{"compound": "NiAl (nickel monoaluminide)", "space_group": "R-3, rhombohedral", "method": "DFT (r2SCAN)", "electrons per atom (filled shells, Ni 3d)": 8.9, "band centre from the Fermi level (filled shells, Ni 3d) [eV]": -2.50, "electrons per atom (filled shells, Al 3p)": 2.4, "band centre from the Fermi level (filled shells, Al 3p) [eV]": -4.61}
{"compound": "SmB6O8[B(OH)3](OH)5", "space_group": "P-1, triclinic", "method": "r2SCAN+rVV10", "electron mass (at 9° from [1−10]) [m_e]": 3.5, "electron mass (at 30° from [110]) [m_e]": 5.1, "electron mass (at 14° from [11−1]) [m_e]": 8.1}
{"compound": "HfZnAl4", "space_group": "Cmmm", "method": "DFT (r2SCAN)", "absorption of a small sphere in water (400 to 700 nm) [μm²/μm³]": 7.7, "absorption of a small sphere in water (700 to 1350 nm) [μm²/μm³]": 3.1}
{"compound": "C14H16N6O4", "space_group": "P21, monoclinic", "method": "r2SCAN+rVV10", "energy of formation [eV per atom]": -0.09}
{"compound": "Ba2MoO3F4", "space_group": "Cc", "method": "DFT (r2SCAN)", "hole mass (along c) [m_e]": 4.9, "hole mass (normal to the bc plane) [m_e]": 37}
{"compound": "Sr2NiF8", "space_group": "C2/m, monoclinic", "method": "r2SCAN+U shifted to the HSE06 gap", "onset of direct absorption at 1 per μm [eV]": 3.41, "theoretical onset above band gap [eV]": 0.27, "onset of direct absorption at 10 per μm [eV]": 4.59, "direct absorption at 589 nm [per μm]": 0.00, "efficiency of an ideal solar cell 0.5 μm thick by direct absorption [%]": 1.6}
{"compound": "Ca2NiIn3", "space_group": "Pmm2", "method": "DFT (r2SCAN)", "states at the Fermi level per eV per atom of its element (Ca 3d)": 0.32, "states at the Fermi level per eV per atom of its element (Ni 3d)": 0.79, "states at the Fermi level per eV per atom of its element (In 5s)": 0.034, "states at the Fermi level per eV per atom of its element (In 5p)": 0.45}
{"compound": "KIn2AcI6", "space_group": "R3, rhombohedral", "method": "r2SCAN+rVV10", "mean Bader charge (K) [e]": 0.84, "mean Bader charge (In) [e]": 0.65, "mean Bader charge (Ac) [e]": 2.05, "mean Bader charge (I) [e]": -0.70}
{"compound": "CuGeP2", "space_group": "I-42d", "method": "DFT (r2SCAN)", "shear modulus [GPa]": 23.5, "Young's modulus [GPa]": 65.0, "Poisson ratio": 0.38, "density [g/cm³]": 4.43, "hydrostatic bulk modulus [GPa]": 92.8, "universal anisotropy index": 3.6}
{"compound": "orthorhombic rhenium dioxide", "method": "DFT (r2SCAN)", "elastic constant (C44) [GPa]": 167, "elastic constant (C55) [GPa]": 222, "elastic constant (C66) [GPa]": 276}
{"compound": "Ba3LaSe4", "space_group": "Cmmm, orthorhombic", "method": "r2SCAN+rVV10", "field gradient Vzz (La) [×10²¹ V/m²]": 1.90, "field gradient's asymmetry (La)": 0.54, "quadrupole coupling size (La) [MHz]": 9.48, "highest NQR line (La) [MHz]": 1.97}
{"compound": "Ba2Pt4AgSb3", "space_group": "P-4m2, tetragonal", "method": "DFT (r2SCAN)", "states at the Fermi level per eV per atom of its element (Ba 5d)": 0.39, "states at the Fermi level per eV per atom of its element (Pt 5d)": 0.33, "states at the Fermi level per eV per atom of its element (Ag 4d)": 0.052, "states at the Fermi level per eV per atom of its element (Sb 5s)": 0.034, "states at the Fermi level per eV per atom of its element (Sb 5p)": 0.45}